Computed values

| Crystal | Space group | Theory | Average volume per atom [Å³/atom] |
|---|---|---|---|
| C2HfNTi2 | I4mm | SevenNet-l3i5 (machine-learned potential) | 11.0 |
| Ca5Ir3O6S6 | P-62m | SevenNet-l3i5 (machine-learned potential) | 17.4 |
| CaGe2Pd | Cmcm | PET-MAD-S 1.6 (machine-learned potential) | 18.8 |
| PbSn4Te5 | I4/m | PBEsol | 31.6 |
| GaHg2V | P4/mmm | PET-OMat-S (machine-learned potential) | 18.5 |
| Co2Ni4Zr | I4/mmm | PBEsol | 11.8 |
| Ti5Ni6Al | Immm | r2SCAN | 13.0 |
| TiMo2NbSe8 | Pmm2 | r2SCAN+rVV10 | 21.4 |